{"formula": "cubic ZrN (zirconium(III) nitride)", "sg": "#225", "case": "(110)[1-10] shear at a constant hydrostatic pressure of 4 GPa, other stress components relaxed, stress and strain relative to the hydrostatic state", "xc": "r2SCAN", "distance between the Zr-N neighbours that the load stretches most (at 0% shear strain) [Å]": 2.282, "distance between the Zr-N neighbours that the load stretches most (at 1.4% shear strain) [Å]": 2.298, "distance between the Zr-N neighbours that the load stretches most (at 3.5% shear strain) [Å]": 2.324, "distance between the Zr-N neighbours that the load stretches most (at 7% shear strain) [Å]": 2.373, "distance between the Zr-N neighbours that the load stretches most (at 10.5% shear strain) [Å]": 2.426}